Simulation summary

crystal & system & functional & remark & 0 K thermochemical limit for the reaction [eV] \\
\hline
the gas-phase dissociative ionization e⁻ + TaCl5(PMe3) → TaCl5⁺ + PMe3 + 2 e⁻ & - & ωB97M-V//ωB97X-D3(BJ) & not checked against measurements & 11.71 \\
gas-phase dissociative ionization e⁻ + Mo(iPrCp) → Mo + iPrCp⁺ (rearranged) + 2 e⁻ & - & ωB97M-V//ωB97X-D3(BJ) & not checked against measurements & 9.33 \\
gas-phase dissociative ionization e⁻ + MeC≡CMe → CH3CC⁺ (rearranged) + CH3 + 2 e⁻ & parent molecule: 2-butyne & r2SCAN-D4//ωB97X-D3(BJ) & - & 13.89 \\
gas-phase dissociative ionization e⁻ + ScCp2 → ScCp⁺ + Cp + 2 e⁻ & - & ωB97M-V//ωB97X-D3(BJ) & not checked against measurements & 9.89 \\
gas-phase dissociative ionization e⁻ + GeCl3(NMe2) → GeCl3⁺ + NMe2 + 2 e⁻ & - & ωB97M-V//ωB97X-D3(BJ) & not checked against measurements & 11.53 \\
gas-phase ion-pair formation e⁻ + (SiMeCl2)2 → CH3SiClSiCl2CH3⁺ (rearranged) + Cl⁻ + e⁻ & parent molecule: 1,1,2,2-tetrachloro-1,2-dimethyldisilane & r2SCAN-D4//ωB97X-D3(BJ) & not checked against measurements & 7.88 \\
gas-phase dissociative electron attachment e⁻ + TiCl3(NMe2) → TiCl3⁻ + NMe2 & - & r2SCAN-D4//ωB97X-D3(BJ) & not checked against measurements & 1.34 \\
gas-phase ion-pair formation e⁻ + ZrCl(OEt) → ZrCl⁺ + OEt⁻ + e⁻ & - & CCSD(T)//ωB97X-D3(BJ) & not checked against measurements; a ground state's spin is unsure & 10.28 \\
gas-phase dissociative electron attachment e⁻ + Ti(MeCp)Cl3 → TiCl3 + MeCp⁻ & - & B2GP-PLYP-D3(BJ)//ωB97X-D3(BJ) & not checked against measurements & 1.92 \\
the gas-phase ion-pair formation e⁻ + CoCl2(NMe3) → CoCl2⁻ + NMe3⁺ + e⁻ & - & PBE0-D3(BJ)//ωB97X-D3(BJ) & not checked against measurements & 6.44 \\
gas-phase dissociative ionization e⁻ + ZnMe(NC4H8) → Zn(NC4H8) + CH3⁺ + 2 e⁻ & ligand: pyrrolidino & ωB97M-V//ωB97X-D3(BJ) & not checked against measurements & 13.00 \\
gas-phase ion-pair formation e⁻ + SiH2(NHtBu) → SiH(NHtBu)⁺ + H⁻ + e⁻ & - & CCSD(T)//ωB97X-D3(BJ) & not checked against measurements & 9.37 \\
gas-phase dissociative electron attachment e⁻ + SiMe3(CF3) → SiMe3⁻ + CF3 & - & ωB97M-V//ωB97X-D3(BJ) & not checked against measurements & 3.23 \\
gas-phase ion-pair formation e⁻ + AlMe2(SiCl3) → AlMe(SiCl3)⁺ + CH3⁻ + e⁻ & - & B2GP-PLYP-D3(BJ)//ωB97X-D3(BJ) & not checked against measurements & 10.04 \\
the gas-phase dissociative electron attachment e⁻ + P(NH2) → P + NH2⁻ & - & PBE0-D3(BJ)//ωB97X-D3(BJ) & not checked against measurements; a ground state's spin is unsure & 2.65 \\
gas-phase dissociative electron attachment e⁻ + GeHMeCl2 → GeHCl2⁻ + CH3 & - & PBE0-D3(BJ)//ωB97X-D3(BJ) & not checked against measurements & 0.36 \\